With r2SCAN+rVV10, we obtain for Pt substituting for Ag in rock-salt AgCl in Fm-3m (1 in 16) a M$_{tot}$ per cell of 1 μB and a maximum local spin moment of 0.675 μB. With r2SCAN+D3(BJ)-ATM, we obtain for substitutional Se on the N site in C$_6$Cd$_2$N$_6$Ru in P-31m, no. 162 (1 in 18) (remark: doubtful: the cell isn't fully relaxed) a M$_{tot}$ per cell of 1 μB and a maximum local spin moment of 0.428 μB. With DFT (r2SCAN), we obtain for a neutral N vacancy (site 1 of 2) in Al2NP in P3m1 (32-atom cell) (remark: doubtful) a M$_{tot}$ per cell of 1 μB. With DFT-PBEsol, we obtain for Mo substituting for Ag in Ag2CO3 in P21/m (1 in 12) (remark: doubtful: the moment doesn't fit the electron count, so bands are partly filled on this k-mesh) a M$_{tot}$ per cell of 4.167 μB and a maximum local spin moment of 2.016 μB.